Task: estimate the r²SCAN+rVV10 result for tetragonal BaSrF4 (space group P4mm).
Answer: net magnetic moment μ 0.00 μB per atom

Q: What does an optimally tuned hybrid (PBE-based) give for M-type LuTaO4?
A: The tuned percentage of short-range HF exchange is 26.1 % and the mean-square spread of the Wannier orbital chosen for optimal tuning is 1.07 Å².

Q: What does PBEsol give for tetragonal CsAg2Bi (space group I41/amd)?
A: The density is 5.90 g/cm3 and the electronic DOS g(E_F) is 0.04 per eV per atom.

Q: What does r²SCAN give for monoclinic V2P2O7 (space group C2/m)?
A: The net magnetic moment μ is 0.00 μB per atom.

Task: estimate the r²SCAN+U result for Na3NiO4 (space group P2/c) (remark: the magnetic order is undecided).
Answer: maximum atomic magnetic moment μ_max 0.44 Bohr magnetons, magnetization 0.13 T and energy of the lowest non-ferromagnetic order relative to the ferromagnetic state 0.0 meV per magnetic atom

Q: What does r²SCAN give for NaLiMnTe2 (space group P3m1)?
A: The net magnetic moment μ is 0.00 μB per atom.

Q: What does r²SCAN give for monoclinic La2NiTiO6 (space group P21/c)?
A: The ΔH_f is -3.21 eV atom⁻¹.

Task: estimate the r²SCAN result for monoclinic BaYb4O5 (space group C2/m).
Answer: density 10.13 g/cm3, E_hull (compound itself excluded from the hull) 45 meV atom⁻¹ and cohesive energy of the solid 5.48 eV atom⁻¹

Q: What does r²SCAN+D3 give for Al2SbAsTe6 (space group Pm)?
A: The net magnetic moment μ is 0.00 μB per atom.

Task: estimate the r²SCAN result for inverse Heusler TiFe2Co.
Answer: net magnetic moment μ 1.27 μB per atom

Task: estimate the HSE06 result for tetragonal Na4IrO4 (space group I4/m).
Answer: bandgap calculated with the HSE06 hybrid functional 2.39 eV

Task: estimate the r²SCAN+rVV10 result for alpha-PbO2-type MnF2.
Answer: maximum altermagnetic spin splitting 0.17 eV, mean altermagnetic spin-splitting energy ⟨ΔE⟩ 0.025 eV and energy of the lowest non-altermagnetic order relative to the lowest altermagnetic order 8.4 meV per magnetic atom